Calculated properties

Ba2ZrPbO6 (P4/mmm) by MACE-MPA-0 (machine-learned potential) -> lowest ω_opt(Γ) (< 0 if imaginary) 62.80 cm-1
Pt4Ag3Sn (I4/mmm) by SG4 (remark: doubtful: the k-mesh, or the interpolation on it, may be too coarse) -> DOS within ~0.2 eV of EF 0.345 states/eV per atom
Na2CdBr4 (Cmmm), -0.75% [001] uniaxial strain by rSCAN -> mean atomic volume 29 Å^3/atom
Sr2LaTaO6 (C2/m) by r²SCAN -> hole conductivity effective mass (directional harmonic mean) 3.225 m_0
TmCuGe (P6_3mc) by SevenNet-l3i5 (machine-learned potential) (remark: without LO-TO splitting) -> highest phonon wavenumber at q = 0 (without LO–TO splitting) 196 cm-1
BaIrRhO6 (P-31m) by GGA-PBEsol -> magnetization M 0.0 μB per atom
ScTiCu (P-62m) by PET-OMat-S (machine-learned potential) -> formation enthalpy -0.1 eV per atom
NbMn2Te6 (C2/m) by HSEsol -> maximum local spin moment 3.936 μB
Mg3CdZn2Te6 (Cm) by GGA-PBEsol -> effective mass of electrons 0.13 m_0
AgCu4NiSn2 (Pmm2), -2% [010] uniaxial strain by GGA-PBEsol -> mean atomic volume 14 Å^3/atom
ordered AlP0.4Sb0.6 (Imm2) by r²SCAN0 -> theoretical band gap Eg 1.8 eV
NbRuCoPt (Pmmm), (001)-plane biaxial strain: +3% by r²SCAN -> theoretical band gap Eg 0.0 eV
Mg2PbBe2Te5 (R3m) by HSE -> theoretical Eg (direct) 1.785 eV
Ta4W3Ru (C2/m) by BLYP -> theoretical band gap Eg 0.0 eV
Na2CaGe (Fm-3m) by HSE -> mean atomic volume 24 Å^3/atom
CdMg2ZnS4 (P3m1) by HSE03 -> theoretical Eg (direct) 2.805 eV, hole conductivity effective mass (directional harmonic mean) 0.596 m_0